Within DFT-r2SCAN, tetragonal intermetallic TaAuAl (space group I4mm, tetragonal) is found to have an electric field gradient Vzz at Au of -6.72 ×10²¹ V/m² and an electric field gradient asymmetry η at the gold nucleus of 0.00.
Within r2SCAN+rVV10 shifted to the HSE06 gap, monoclinic gallium plutonium chloride (GaPuCl5) (space group C2/c, monoclinic) is found to have an α at 589 nm (direct transitions only) of 4.5 per μm.